First-principles data

Crystal & Space group & System & Functional & Remark & Result \\
\hline
m-O₂Zr & - & (Sr(Zr)–N(O)) defect complex & HSE & N_O–Sr_Zr(0) is lower with its parts further apart & charge-state transition level (0/2+) referenced to the VBM 2.03 eV; charge-state transition level (0/2+) under the CBM 3.25 eV; charge-state transition level (-/0) referenced to the VBM 2.32 eV; charge-state transition level (-/0) under the CBM 2.96 eV \\
PtS₂ & R3̄m & Cl(S) center & HSE & - & charge-state transition level (0/+) referenced to the VBM 1.28 eV; charge-state transition level (0/+) under the CBM 0.80 eV; charge-state transition level (-/0) referenced to the VBM 1.87 eV; charge-state transition level (-/0) under the CBM 0.21 eV \\
stannite Cu₂GeS₄Zn & - & F(S) center & HSE & - & charge-state transition level (-/+) referenced to the VBM 0.88 eV; charge-state transition level (-/+) under the CBM 0.76 eV \\
Ba₂O₆SbSc & Fm3̄m & v(Sb) center & r²SCAN with HSE06 band edges & - & charge-state transition level (0/2+) referenced to the VBM 1.28 eV \\
Cu₂S₂SeSi & Imm2 & F(Se) center & HSE & - & charge-state transition level (-/+) referenced to the VBM 0.48 eV; charge-state transition level (-/+) under the CBM 0.79 eV \\
CsSnSe3 & P-1 & I on Se's site, site 2i at 0.34 0.21 0.95 & HSE & - & charge-state transition level (0/+) referenced to the VBM 1.59 eV; charge-state transition level (0/+) under the CBM 0.30 eV; charge-state transition level (-/0) referenced to the VBM 1.64 eV; charge-state transition level (-/0) under the CBM 0.25 eV \\
La₄O₈Si & Pnma & Siᵢ center & r²SCAN with HSE06 band edges & further charges may be stable & charge-state transition level (0/2+) referenced to the VBM 3.91 eV; charge-state transition level (0/2+) under the CBM 1.79 eV \\
AlAuSe₂ & Ibam & Alᵢ center & HSE & - & charge-state transition level (2-/-) referenced to the VBM 1.99 eV; charge-state transition level (2-/-) under the CBM 0.04 eV \\
rhombohedral perovskite AlLaO₃ & - & (Mg(Al)–F(O)) defect complex & HSE & a level of F_O–Mg_Al may be missing & charge-state transition level (+/2+) referenced to the VBM 0.09 eV; charge-state transition level (+/2+) under the CBM 5.37 eV; charge-state transition level (0/+) referenced to the VBM 0.21 eV; charge-state transition level (0/+) under the CBM 5.25 eV \\
orthorhombic Ca₂Si & - & Siᵢ center & DD-RSH-CAM & - & charge-state transition level (+/2+) referenced to the VBM 0.02 eV; charge-state transition level (+/2+) under the CBM 0.65 eV; charge-state transition level (0/+) referenced to the VBM 0.36 eV; charge-state transition level (0/+) under the CBM 0.31 eV \\
PRhSe & P2₁3 & Hᵢ center & DD-RSH-CAM & - & charge-state transition level (-/+) referenced to the VBM 1.03 eV; charge-state transition level (-/+) under the CBM 0.63 eV \\
cation-ordered rock-salt Li₃NbO₄ & - & W(Nb) center & r²SCAN with HSE06 band edges & - & charge-state transition level (0/+) referenced to the VBM 4.54 eV; charge-state transition level (0/+) under the CBM 0.97 eV; charge-state transition level (-/0) referenced to the VBM 4.93 eV; charge-state transition level (-/0) under the CBM 0.59 eV \\